Calculated properties

With r²SCAN with spin–orbit coupling, we obtain for Ga₄As₃P (space group P4̄3m) a ni at 900 K of 1.4e+16 cm⁻³.

With DFT (r2SCAN), we obtain for LaRhS₃ (space group Pnma) a centre of the most intense infrared absorption band of 279 cm^-1, a band strength A of the most intense IR absorption of 519 km/mol, an infrared intensity sum of 1683 km/mol and a highest LO frequency of the IR-active modes of 346 cm^-1.